Within r2SCAN with a full core hole, an O atom (neighbours Ga at 1.90 Å (which has 5 O), Ga at 2.01 Å (5 O), In at 2.10 Å (6 O), In at 2.33 Å (6 O)) in non-crystalline In-Ga oxide of metal composition In:Ga = 2:1 (defect-free, quenched sample 8, 1 eV broadening, energy scale calibrated to ZnO's measured peak) (remark: not checked against measurements; a learned potential made the glass) is found to have a peak cross-section of the O K-edge absorption (1st of 2 peaks) of 1.31 Mb and a peak cross-section of the O K-edge absorption (2nd of 2 peaks) of 0.83 Mb.